First-principles data

hexagonal Nb1 Ni2 [P6$_3$/mmc]
functional: BEEF-vdW
density of states within about 0.4 eV of the Fermi energy: 1.375 states/eV per atom

La4Au3Li [Pmm2], on the lattice of La4Au3Zn
functional: DFT (LDA)
density of states within about 0.2 eV of the Fermi energy: 0.989 states/eV per atom

tetragonal Se2 Sr2 Te1 [I4/mmm], at 4 GPa
functional: DFT-HSE06
conduction-band effective mass: 0.32 m₀

tetragonal Br1 O4 Sc3 [P4/mmm]
functional: MACE-MPA-0 (machine-learned potential)
lowest zone-center optical phonon frequency (negative if imaginary): -53.44 1/cm